At the HSE06 hybrid DFT level, the (01-12) surface of 51R-SiC (space group R3m) (ending in half a plane of Si2C2 over SiC (out of Si3C3), Si4C4 (out of Si5C5), Si3C2 (out of Si3C3) and Si2C2, from the bulk band edges) shows an ionisation energy of 6.22 eV. Experiment gives SiC (cubic, F-43m) an ionisation energy of 7 eV (photoemission threshold).
According to HSE06 hybrid DFT, the (010) surface of La5Si2BO13 (space group Pm) (ending in half a plane of La over 2 O, from the bulk band edges) has an ionisation energy of 5.14 eV.
At the r²SCAN+U level, 2H-silver ferrite(10-10) (top layer AgO2, then 2 Fe, from the bulk band edges) shows an ionisation energy of 5.82 eV.
At the HSE06 hybrid DFT level, Li16Ta2ON8(10-14) (space group R-3, rhombohedral) (top layer Li2N, then Li, from the bulk band edges) shows an ionisation energy of 4.45 eV.
At the HSE06 hybrid DFT level, La3Si6N11(111) (space group P4bm, tetragonal) (top layer La, then 2 N, from the bulk band edges) shows an ionisation energy of 4.11 eV.
According to r2SCAN meta-GGA, the (011) facet of rossite (CaV2O6·4H2O) (top layer H, then H (out of OH), OH2 (out of O2H2), O (out of O2H2), H, O (out of OH), OH and Ca, from the bulk band edges) has an ionisation energy of 6.09 eV.
According to r2SCAN meta-GGA, the (101) surface of TlAgS (space group Pnma) (ending in Ag over Tl2S, from the bulk band edges) has an ionisation energy of 4.26 eV.
According to HSE06 hybrid DFT, the (10-10) surface of Mg2SiO4 (space group P-3m1) (ending in O over 2 Mg, from the bulk band edges) has an ionisation energy of 6.82 eV.